Computed values

## hydroxyl-covered monoclinic ZrO₂(1̄11) with a bridging OH density of 4.5 × 10¹⁴ cm⁻², surface Zr atom (bonded to 7 O and H, and to Si of the adsorbate; 1.2 Å below the adsorbate-free surface's top heavy atom) beside reacted SiH2I2 (split into SiH2 (on O and Zr), I (on Zr) and I (with no bond to the surface)), surface coverage 0.75 nm⁻²
r2SCAN on r2SCAN+rVV10 geometries results
remark: other products may be lower
ground-state q_Bader(Zr): 2.64 e

## HfZrO4 (space group Pc), C on O's site next to Si on Hf's site, polar orthorhombic phase, Hf and Zr in alternate (001) planes, charge -2, on the O site with 2 Hf at 2.13 to 2.25 Å and 2 Zr at 2.13 to 2.26 Å
DFT (r2SCAN) results
Q_Zr (Bader, single atom at r = 2.8 Å from the defect centre): 2.52 e
Q_Hf (Bader, single atom at r = 2.8 Å from the defect centre): 2.54 e
Q_O (Bader, single atom at r = 3.0 Å from the defect centre): -1.29 e
Q_O (Bader, single atom at r = 3.1 Å from the defect centre): -1.31 e
Q_O (Bader, single atom at r = 3.2 Å from the defect centre): -1.36 e
Q_O (Bader, single atom at r = 3.4 Å from the defect centre): -1.35 e

## Zr adatom on free-standing graphene with a divacancy having 4 edge C atoms substituted by N, at its final position after adsorption
r2SCAN+rVV10 results
Bader charge on the Zr atom: 1.82 e
Hirshfeld atomic spin moment, Zr: 0.88 Bohr magnetons
M_tot: 1 Bohr magnetons
minimum Zr–N distance: 2.09 Å
minimum Zr–C distance: 2.69 Å

## AlAs (space group F-43m), Zr on Al's site at the intrinsic stacking fault on (111), charge +1
DFT (r2SCAN) results
Bader charge of Zr at the site nearest the fault plane: 1.80 e
shortest interatomic distance from Zr at the site adjacent to the fault plane (closest site): 2.597 Å
Bader charge on Zr in the bulk-like region far from the fault: 1.80 e
shortest bond length of Zr in the bulk-like region away from the fault: 2.594 Å

## cubic aluminium (space group Fm3̄m, no. 225), cleavage through a sheet of Zr on Al sites in the (111) plane, 3.63 Zr atoms/nm² (1 per 4 primitive in-plane cells), charge-neutral supercell, cleavage plane between atomic layers 2.30 Å apart, Zr in the crystal prior to cleavage
DFT (r2SCAN) results
Bader charge on Zr: 0.78 e
minimum Zr-Al distance: 2.82 Å
elongation along the sheet normal: 0.17 Å

## one Zr atom on free-standing monolayer h-BN with a single B vacancy whose 3 rim atoms are replaced by O, where it lands
r2SCAN+rVV10 results
Bader charge on the Zr atom: 0.47 e
Hirshfeld atomic spin moment, Zr: 3.03 Bohr magnetons
M_tot: 4 Bohr magnetons
minimum Zr–O distance: 2.33 Å
minimum Zr–B distance: 2.77 Å

## orthorhombic Hf0.5Zr0.5O2 between TiN(111) electrodes with 5.6 more O per nm², Zr atom (bonded to 6 O at 2.05 to 2.31 Å; 2.2 Å from the defect's centre; 2.8 Å into the orthorhombic Hf0.5Zr0.5O2 from the electrode's outer plane that the polarization points away from) at an O vacancy (1.3 Å outside the electrode's outer plane that the polarization points away from) in a stack
DFT (r2SCAN) results
remark: one small model of the interface; the oxide has a head-to-head domain wall
q_Bader(Zr) in the ground state: 2.23 e

## monoclinic hafnium(IV) oxide (space group P2₁/c, no. 14), Zr_Hf–Hᵢ center, charge +1, atom: Zr with 7 O at 2.04 to 2.30 Å, part of the defect
DFT (r2SCAN) results
Zr Bader charge q (ground state): 2.66 e

## TiN(001)–monoclinic ZrO₂(010)–TiN(001) sandwich structure, Zr atom (bonded to 7 O at 2.06 to 2.61 Å; 5.3 Å into the monoclinic ZrO2(010) from the electrode's outer plane) in a stack
DFT (r2SCAN) results
remark: one small model of the interface; the stack has a lower, rebuilt form; the stack's own moments are left out
q_Bader(Zr) in the ground state: 2.68 e

## Zr substituted at the Ta position in non-crystalline Ta₂N, averaged over sites
DFT (r2SCAN) results
remark: a learned potential made the glass
Bader charge on the Zr atom: 1.54 e
Zr Bader volume: 13.0 Å^3
μ(Zr): 0.0 Bohr magnetons
minimum interatomic distance to Zr: 2.16 Å

## AlN (space group F-43m), Zr on Al's site at the intrinsic stacking fault on (111), charge +1
r2SCAN (VASP) results
Bader charge of Zr at the site nearest the fault plane: 2.3 e
distance from Zr on the site closest to the fault plane to its nearest N neighbor: 2.039 Å
off-site shift Δr(Zr) at the site closest to the fault: 0.05 Å
Bader charge on Zr in the bulk-like region far from the fault: 2.3 e
shortest Zr–N bond length far from the fault: 2.039 Å
Zr off-site displacement (far from the fault plane): 0.01 Å

## gaseous tetrakis(diethylamido)zirconium (Zr(NEt2)4), Zr atom (bonded to 4 N), molecule in vacuo
r2SCAN on r2SCAN+rVV10 geometries results
ground-state q_Bader(Zr): 2.34 e
QTAIM charge of Zr in the presence of the core hole, including the hole's charge: 2.24 e

## dried amorphous SiO2, with strained, exposed Si and 1.4 free OH per nm², Zr atom (bonded to 4 Cl, and to O of the surface) of intact adsorbed ZrCl4, coverage 0.69 per nm²
r2SCAN on r2SCAN+rVV10 geometries results
remark: one small patch, and a learned potential made the glass; the surface is metastable, as it has a lower form; at best metastable, as a reacted form is lower
ground-state q_Bader(Zr): 2.39 e
QTAIM charge of Zr in the presence of the core hole, including the hole's charge: 2.33 e
adsorbate Bader electron gain in the core-hole state (overstates charge transfer): 0.11

## amorphous InGaZnO4 with 6.9 OH per nm², Zr atom (bonded to 4 N, and to O of the surface) of intact adsorbed Zr(NMe2)4, coverage 0.86 per nm²
r2SCAN on r2SCAN+rVV10 geometries results
remark: one small patch, and a learned potential made the glass; the surface is metastable, as it has a lower form; at best metastable, as a reacted form is lower
ground-state q_Bader(Zr): 2.41 e
QTAIM charge of Zr in the presence of the core hole, including the hole's charge: 2.31 e
adsorbate Bader electron gain in the core-hole state (overstates charge transfer): 0.20

## pair of Pt(111) electrodes separated by amorphous ZrO₂, Zr atom (bonded to 6 O at 1.99 to 2.43 Å and 1 Pt at 3.26 Å; 2.9 Å into the amorphous ZrO2 from the electrode's outer plane) in a stack
DFT (r2SCAN) results
remark: one small model of the interface
q_Bader(Zr) in the ground state: 2.60 e
core-hole-induced increase in on-site electron occupation for bands within about 1 eV of E_F: 0.20

## orthorhombic Hf₀.₅Zr₀.₅O₂ capacitor with W(001) electrodes, Zr atom (bonded to 6 O at 2.07 to 2.40 Å; 3.1 Å into the orthorhombic Hf0.5Zr0.5O2 from the electrode's outer plane that the polarization points away from) in a stack
DFT (r2SCAN) results
remark: one small model of the interface
q_Bader(Zr) in the ground state: 2.50 e
core-hole-induced increase in on-site electron occupation for bands within about 1 eV of E_F: 0.73

## Si(100)-(2×1), with one OH and one H on each dimer, and every OH on the same side of the row, Zr atom (bonded to 4 N, and to O of the surface) of intact adsorbed Zr(NMe2)4, coverage 0.85 per nm²
r2SCAN on r2SCAN+rVV10 geometries results
remark: at best metastable, as a reacted form is lower
ground-state q_Bader(Zr): 2.37 e
QTAIM charge of Zr in the presence of the core hole, including the hole's charge: 2.27 e
adsorbate Bader electron gain in the core-hole state (overstates charge transfer): 0.14

## clean Ru(0001), Zr atom (bonded to 3 N and 5 C) of intact adsorbed ZrCp(NMe2)3, surface coverage 0.99 nm⁻²
r2SCAN on r2SCAN+rVV10 geometries results
ground-state q_Bader(Zr): 2.11 e
QTAIM charge of Zr in the presence of the core hole, including the hole's charge: 1.78 e
adsorbate Bader electron gain in the core-hole state (overstates charge transfer): 1.06

## ZrSiO4 (space group I41/amd), interstitial H, charge +1, atom: Zr with 8 O at 2.09 to 2.49 Å, 2.9 Å from the defect
DFT (r2SCAN) results
Zr Bader charge q (ground state): 2.75 e
change in Zr Bader charge relative to the perfect crystal: 0.00 e

## one Zr atom on free-standing pristine monolayer 1H-TaS2, where it lands
rev-vdW-DF2 results
Bader charge on the Zr atom: 1.57 e
Hirshfeld atomic spin moment, Zr: 0.00 Bohr magnetons
M_tot: 0 Bohr magnetons
minimum Zr–S distance: 2.35 Å
minimum Zr–Ta distance: 3.13 Å